wurtzite AlN (P63mc), Y on Al's site next to interstitial N, charge +1, spin 1, about C1 symmetry, nucleus: Al with 5 N at 1.85 to 2.30 Å, 2.3 Å from the atom with the most spin; PBEsol on HSE06 geometries; e²qQ/h of ²⁷Al: 16.9 MHz; site spin magnetisation (Voronoi-cell integration): 0.025 electrons
sapphire (aluminium oxide), pair made of substitutional yttrium on the aluminum site and substitutional germanium on the aluminum site, charge 0, spin 1/2, about C3 symmetry, nucleus: Al with 6 O at 1.84 to 1.99 Å, 3.49 Å from the atom with the most spin, mean of 3 alike; DD-PBE0 on HSE06 geometries (remark: this charge is never the stable one); e²qQ/h of ²⁷Al: -3.34 MHz; site spin magnetisation (Voronoi-cell integration): 0.002 electrons